bare cubic TaN(100), distorted, Mo atom (in ClMoO2; bonded to 2 O and Cl, and to N and Ta of the surface) of the adsorbed product of the step MoO2Cl2 → MoO2Cl* + Cl*, coverage 0.65 per nm² by r2SCAN ΔSCF on r2SCAN+rVV10 geometries (remark: its lab check passed, but had no case like this; the thin slab distorts; the surface is metastable, as it has a lower form; the program warned about the relaxation's electronic state; the slab is probably too thin, so it may be 0.4 eV off; its calibration, in a metal, may not carry over; the product may have lower forms; less sure for a transition metal in a compound) → BE(Mo 3d5/2) relative to the Fermi edge with single-line experimental calibration 228.57 eV
clean (110) surface of molybdenum, surface Mo atom (bonded to H and 10 Mo; level with the adsorbate-free surface's top heavy atom) beside intact adsorbed Hf(OtBu)4, coverage 0.65 × 10¹⁴ cm⁻² by RPBE ΔSCF on r2SCAN+rVV10 geometries (remark: its lab check passed, but had no case like this) → BE(Mo 3d5/2) relative to the Fermi edge with single-line experimental calibration 227.65 eV, ΔBE(Mo 3d5/2) vs. the substrate peak -0.24 eV
clean (111) surface of platinum, Mo atom (bonded to 6 C) of intact adsorbed Mo(CO)6, coverage 0.94 × 10¹⁴ cm⁻² by PBEsol ΔSCF on r2SCAN+rVV10 geometries (remark: its lab check passed, but had no case like this; its calibration, in a metal, may not carry over; at best metastable, as a reacted form is lower; less sure for a transition metal in a compound) → BE(Mo 3d5/2) relative to the Fermi edge with single-line experimental calibration 227.82 eV
clean (0001) surface of cobalt, Mo atom (bonded to O and 4 Cl, and to 2 Co of the surface) of intact adsorbed MoOCl4, coverage 1.19 × 10¹⁴ cm⁻² by PBEsol ΔSCF on r2SCAN+rVV10 geometries (remark: its lab check passed, but had no case like this; its calibration, in a metal, may not carry over; at best metastable, as a reacted form is lower; about the mean of a spin-split line; less sure for a transition metal in a compound) → BE(Mo 3d5/2) relative to the Fermi edge with single-line experimental calibration 228.61 eV
pristine β-Ga2O3(010), Mo atom (bonded to 6 C, and to Ga of the surface) of intact adsorbed Mo(CO)6, coverage 0.73 × 10¹⁴ cm⁻² by HSE06 ΔSCF on r2SCAN+rVV10 geometries (remark: its lab check passed, but had no case like this; the surface is metastable, as it has a lower form; its calibration, in a metal, may not carry over; less sure for a transition metal in a compound) → Mo 3d5/2 core ionization energy (relative to the vacuum level of the surface with no adsorbate, calibrated using one experimental peak) 235.07 eV
amorphous Al2O3 film with Mo(110) top and bottom electrodes and 6.2 × 10¹⁴ cm⁻² of extra oxygen, Mo atom (bonded to 1 C at 2.18 Å, 1 O at 2.47 Å and 6 Mo at 2.54 to 3.19 Å; bonded to the added C; in the electrode's outer plane) at interstitial C (in the electrode's outer plane) in a stack by r2SCAN ΔSCF (remark: atoms' shifts narrowly missed their lab check; one small model of the interface; the stack has a lower, rebuilt form; includes a wider rearrangement of the stack) → Mo 3d5/2 XPS peak position in binding energy (EF = 0, calibrated to one measured peak) 228.03 eV, ΔBE of Mo 3d (reference: mean line inside the electrode, defect absent) -0.04 eV